First-principles data

compound, space group, case, method, result, observed
cadmium tin arsenide CdSnAs₂, P3m1, at 2 GPa, PBE+D3, electronic DOS in a window of about ±0.2 eV centered on the Fermi energy 0.201 states/eV per atom; mean Fermi speed 3.055 10⁵ m/s, -
bcc Fe, Im3̄m, +1.2% uniaxial strain along [001], LDA, electronic DOS in a window of about ±0.2 eV centered on the Fermi energy 0.978 states/eV per atom; mean Fermi speed 4.078 10⁵ m/s; spin polarization near EF 44.08 %; highest spin magnetic moment among all atomic sites 2.122 μ_B, "unstrained Fe (bcc, Im-3m): ordered moment = 2.22 μB (for Fe, polarised neutron diffraction)"